First-principles data

Task: estimate the r2SCAN+rVV10 result for the reaction Si-O + HCl → Si-Cl + H-O of one molecule with one Si-O bond in P-doped amorphous SiO2 (PSG) with eight Si atoms for every P atom (simulation cell Si32P4O74) (attack at the Si of one SiO4 unit, 1.63 Å bond picked for low final-state energy, leaving O shared by 2 Si with a bridging angle of 137°) (remark: barely checked against measurements; the glass is a bond-switching model; probably about 0.2 eV too low, to judge by coupled cluster on molecules; the starting state may be no true minimum).
Answer: activation energy relative to the molecule's lowest-energy state next to the bond 2.61 eV

Task: estimate the rev-vdW-DF2//r2SCAN+rVV10 result for the reaction [C5H7O2]* + TiCl4 → Cl* + [C5H7O2]TiCl3* at a full inhibitor layer of acetylacetone (enol) (bound by Hacac → C5H7O2* + ½ H2; 3.4 per nm²), less one molecule per cell, on bare TiN(100) (1.78 nm² cell) (remark: not checked against measurements; from a constrained structure, not a true saddle; the adsorbed precursor is ionized, so this holds only at about one per cell).
Answer: energy barrier with respect to the adsorbed state 0.37 eV

Task: estimate the RPBE//r2SCAN+rVV10 result for the reaction SiH3Cl(g) → SiH2Cl* + H* (dissociative adsorption) at the two atoms of one dimer (bare Si and bare Si) on bare Si(001)-2×1 surface (2.36 nm² supercell) (remark: r2SCAN+rVV10 missed its lab check on barriers).
Answer: activation energy with respect to the adsorbed reactant 0.15 eV, ETS relative to separated reactants 0.13 eV and reverse activation barrier Ea(rev) 1.77 eV

Q: What does RPBE//r2SCAN+rVV10 give for the reaction SiH2Cl* → SiH2* + Cl* (decomposition of an adsorbed fragment; the group's Cl moves to a surface Si atom that is three or more bonds from its site, and its Si atom bonds to a surface Si atom that is two bonds from its site) at the two atoms of one dimer (Si-SiH2Cl and Si-Cl) on otherwise clean Si(001)-2×1, with one P atom in the nearest like top site that isn't bonded to the site (2.36 nm² cell) (remark: r2SCAN+rVV10 missed its lab check on barriers; a state with two lone dangling bonds may have a lower, spin-polarized form)?
A: The barrier height with respect to the start of the path is 0.71 eV and the overall reaction barrier, maximum energy rise from any state to a subsequent state is 0.81 eV.